Task: estimate the r2SCAN result for BaMgAu<sub>2</sub>Zn [#119].
Answer: a 4.372 Å, cell length c 12.51 Å, density ρ 8.624 g/cm³, avg. NN distance r<sub>NN</sub> 2.856 Å and shortest interatomic contact 2.708 Å

Task: estimate the r2SCAN result for Sb substituting for Se in MgZnSeTe [R3m] (1 in 7).
Answer: a 4.323 Å, cell length c 20.87 Å, ⟨d<sub>NN</sub>⟩ (dopant site, 4-fold coordination) 2.750 Å and volume change per atom 1.857 %